We ran PBEsol on monoclinic SnPb$_5$SeTe$_2$S$_3$ in No. 6 and found that its heat of formation is -0.42 eV/atom. When tetragonal Ba$_3$ReO$_6$ in No. 87 is calculated with MACE-MPA-0 (machine-learned potential), the heat of formation is -2.49 eV/atom. When trigonal YSc$_5$Ga$_6$O$_{18}$ in No. 143 is calculated with HSE06, the heat of formation is -2.89 eV/atom. We ran HSE06 on monoclinic Cs$_2$SrSn$_2$S$_4$ in No. 12 and found that its heat of formation is -1.16 eV/atom. When tetragonal Mg$_2$Sc$_2$Pd$_5$Pt$_7$ in No. 121 is calculated with MS1 (remark: doubtful: it includes the strain energy of another functional's geometry), the heat of formation is -0.80 eV/atom. When monoclinic ordered Mg₀.₅Zn₀.₅Te₀.₁₂₅S₀.₁₂₅Se₀.₇₅ in Cm is calculated with WC (remark: doubtful: it includes the strain energy of another functional's geometry), the heat of formation is -0.90 eV/atom. When tetragonal Ta$_5$Mn$_4$Rh in No. 123 is calculated with r2SCAN+rVV10 (remark: doubtful: it includes the strain energy of another functional's geometry), the heat of formation is -0.20 eV/atom. When hexagonal La$_3$MnGaS$_7$ in No. 173 is calculated with SevenNet-0 (machine-learned potential) (remark: not the ground state), the heat of formation is -1.65 eV/atom.